Simulation summary

formula	theory	result
Cu overlayer formed on Rh(100) at T = 440 K and F = 0.5 ML s⁻¹	VASP (PBE)	E_diff (terrace) 0.561 eV; E_a for step descent 0.402 eV; log10 of the number of islands per cm² 12.16; uncovered fraction of the seed surface after depositing 1 ML 7.97 %; share of atoms swapped into the seed layer 0.0 %
Rh(100) homoepitaxy at 530 K and a deposition rate of 0.02 ML/s	GGA-PBE	E_diff (terrace) 0.912 eV; E_a for step descent 1.21 eV
Ag on Ag(100), at 285 K and 0.1 ML/s	VASP (PBE)	E_diff (terrace) 0.447 eV; E_a for step descent 0.585 eV; log10 of the number of islands per cm² 12.38; uncovered fraction of the seed surface after depositing 1 ML 32.3 %; share of atoms swapped into the seed layer 0.0 %
Pd deposited on −2%-strained Pd(100) at 450 K and 0.1 ML/s	VASP (PBE)	E_diff (terrace) 0.698 eV; log10 of the number of islands per cm² 12.28; uncovered fraction of the seed surface after depositing 1 ML 29.4 %; share of atoms swapped into the seed layer 0.0 %
Au grown on +2%-strained Pd(100) at 365 K and a deposition rate of 0.2 ML/s	GGA-PBE	E_diff (terrace) 0.633 eV; E_a for step descent 0.529 eV
Pd on Rh(100), at 440 K and 0.5 ML/s	VASP (PBE)	E_diff (terrace) 0.694 eV; log10 of the number of islands per cm² 12.53; uncovered fraction of the seed surface after depositing 1 ML 16.3 %; share of atoms swapped into the seed layer 0.0 %